RbCr₂F₇ [P4/mmm] / r2SCAN+U / maximum on-site magnetic moment 2.36 μB / magnetisation μ0M 0.00 T / energy change from FM to the most stable non-FM ordering -45 meV per magnetic atom
iron(II) perrhenate (FeRe₂O₈) [C2/m] / r2SCAN+rVV10 / atomic volume 14.9 Å³/atom
BaReO3Cl3 [Cc] / r2SCAN+rVV10 / magnetic moment per atom 0.00 μ_B/atom
Mn₄Si [I4/m] / r²SCAN / energy change from FM to the most stable non-FM ordering -208.9 meV per magnetic atom